Computed values

Task: estimate the r2SCAN result for TiTaN (Pmn21).
Answer: shear modulus 150 GPa and Young's modulus 374 GPa

Q: What does r2SCAN give for YCo<sub>2</sub>Si<sub>2</sub> (#139)?
A: The shear modulus is 109 GPa.

Task: estimate the r2SCAN result for CaRh4P3 (P4/mmm).
Answer: shear modulus 88 GPa and Young's modulus 224 GPa

Q: What does r2SCAN give for Y<sub>2</sub>FeAl<sub>4</sub>Ge<sub>2</sub> (#139)?
A: The shear modulus is 65 GPa and the Young's modulus is 158 GPa.

Task: estimate the PBEsol result for VIn<sub>17</sub>Al<sub>18</sub>P<sub>36</sub> (#6).
Answer: shear modulus 37 GPa and Young's modulus 96 GPa

Q: What does r2SCAN give for Ce<sub>2</sub>Ni<sub>2</sub>In (#127)?
A: The shear modulus is 33 GPa and the Young's modulus is 89 GPa.

Q: What does r2SCAN give for Mg<sub>3</sub>(PO<sub>4</sub>)<sub>2</sub> (tribasic magnesium phosphate) (#166)?
A: The shear modulus is 89 GPa and the Young's modulus is 222 GPa.

Q: What does r2SCAN+U give for Mn<sub>3</sub>Ga<sub>2</sub>Si<sub>3</sub>O<sub>12</sub> garnet?
A: The shear modulus is 79 GPa and the Young's modulus is 206 GPa.

Q: What does r2SCAN give for Zr<sub>2</sub>PS (#160)?
A: The shear modulus is 67 GPa and the Young's modulus is 172 GPa.

Q: What does r2SCAN give for Co3H (P63/mmc)?
A: The shear modulus is 117 GPa and the Young's modulus is 299 GPa.

Q: What does r2SCAN give for Cr<sub>3</sub>Ni<sub>12</sub>Zn (#123)?
A: The shear modulus is 99 GPa and the Young's modulus is 252 GPa.

Task: estimate the r2SCAN+U+rVV10 result for Ca<sub>2</sub>VO<sub>3</sub> (#164).
Answer: shear modulus 95 GPa and Young's modulus 233 GPa

Q: What does r2SCAN give for Y<sub>2</sub>Ge (#62)?
A: The shear modulus is 39 GPa and the Young's modulus is 98 GPa.

Q: What does r2SCAN give for YTh<sub>3</sub>As<sub>4</sub> (#221)?
A: The shear modulus is 54 GPa and the Young's modulus is 137 GPa.

Q: What does r2SCAN give for LiSr2Nb3O10 (I-4m2)?
A: The shear modulus is 59 GPa and the Young's modulus is 144 GPa.

Q: What does r2SCAN+rVV10 give for LuRhGe<sub>2</sub> (#71)?
A: The shear modulus is 49 GPa and the Young's modulus is 132 GPa.

Q: What does r2SCAN give for CaRuSn<sub>2</sub> (#63)?
A: The shear modulus is 38 GPa and the Young's modulus is 97 GPa.

Q: What does r2SCAN give for VRh<sub>4</sub>Pt<sub>4</sub> (#139)?
A: The shear modulus is 134 GPa and the Young's modulus is 346 GPa.

Q: What does r2SCAN+rVV10 give for CdSbP (#33)?
A: The shear modulus is 22 GPa and the Young's modulus is 56 GPa.

Q: What does r2SCAN+rVV10 give for Lu2Ir (Pnma)?
A: The shear modulus is 17 GPa and the Young's modulus is 48 GPa.

Q: What does r2SCAN give for BaBi3 (Pm-3m)?
A: The shear modulus is 17 GPa and the Young's modulus is 44 GPa.

Q: What does r2SCAN+rVV10 give for ScZrBi (#139)?
A: The shear modulus is 36 GPa and the Young's modulus is 95 GPa.

Q: What does r2SCAN give for TaV15Si8O56 (R3)?
A: The shear modulus is 50 GPa and the Young's modulus is 120 GPa.

Q: What does r2SCAN+D4 give for As<sub>4</sub>S<sub>3</sub> (tetraarsenic trisulfide) (#166)?
A: The shear modulus is 22 GPa and the Young's modulus is 54 GPa.

Q: What does r2SCAN give for Zr<sub>10</sub>Ga<sub>3</sub>Sb<sub>3</sub> (#189)?
A: The shear modulus is 64 GPa and the Young's modulus is 162 GPa.

Q: What does r2SCAN give for CaV<sub>2</sub>O<sub>6</sub> (calcium metavanadate) (#12)?
A: The shear modulus is 29 GPa and the Young's modulus is 68 GPa.

Q: What does r2SCAN+rVV10 give for LaIr<sub>3</sub>Ge<sub>2</sub> (#191)?
A: The shear modulus is 107 GPa and the Young's modulus is 273 GPa.

Task: estimate the r2SCAN result for Ag<sub>2</sub>Se (silver(I) selenide) (#62).
Answer: shear modulus 15 GPa and Young's modulus 42 GPa

Q: What does r2SCAN give for Ni<sub>3</sub>S<sub>8</sub> (#148)?
A: The shear modulus is 54 GPa and the Young's modulus is 130 GPa.

Task: estimate the PBEsol result for WNi3 (Pmmn).
Answer: shear modulus 109 GPa and Young's modulus 288 GPa

Q: What does r2SCAN give for Zr<sub>4</sub>CuP (#124)?
A: The shear modulus is 50 GPa and the Young's modulus is 133 GPa.

Task: estimate the r2SCAN+rVV10 result for Gd<sub>2</sub>Os (#139).
Answer: shear modulus 28 GPa and Young's modulus 72 GPa